Simulation summary

SevenNet-l3i5 (machine-learned potential) run on MgGaCH [P4/mmm] finished: elastic stiffness constant C44 = 39.87 GPa
LDA run on HgZnSeTe [R3m, No. 160] finished: elastic stiffness constant C44 = 17.02 GPa, polycrystalline Poisson's ratio ν (Hill average) = 0.348, polycrystalline longitudinal sound velocity = 3.297 km s⁻¹, S-wave velocity of the polycrystalline material = 1.591 km s⁻¹, elastic-constant Debye temperature TD = 176.0 K
PBE run on fcc copper finished: elastic stiffness constant C44 = 90.79 GPa, polycrystalline Poisson's ratio ν (Hill average) = 0.327, polycrystalline longitudinal sound velocity = 5.099 km s⁻¹, S-wave velocity of the polycrystalline material = 2.584 km s⁻¹, elastic-constant Debye temperature TD = 378.0 K [experimental value: C44 = 75.7 GPa (fcc), Poisson's ratio = 0.33 (polycrystal, cast), longitudinal speed of sound = 4.76 km/s (293 K, ultrasonic), transverse speed of sound = 2.26 km/s (293 K, isotropic solid), Debye temperature = 320 K (approximate, rounded value)]
MACE-MPA-0 (machine-learned potential) run on TiNiSi4 [P4/mmm, No. 123] finished: elastic stiffness constant C44 = 89.95 GPa, polycrystalline Poisson's ratio ν (Hill average) = 0.276, polycrystalline longitudinal sound velocity = 7.517 km s⁻¹, S-wave velocity of the polycrystalline material = 4.183 km s⁻¹, elastic-constant Debye temperature TD = 564.0 K